Calculations on the decomposition of surface-bound RuO3 to surface-bound RuO2 and O on Ru(0001) with 3.9 coadsorbed C atoms per nm² (lateral cell area: 1.02 nm²) with rev-vdW-DF2 (remark: this method missed its lab check on clean surfaces' barriers; the layer rearranges into a higher form than its reference, and a lower one may exist; the search may have missed a lower arrangement of the layer) yield an E_TS − E(separately adsorbed products) of 0.81 eV.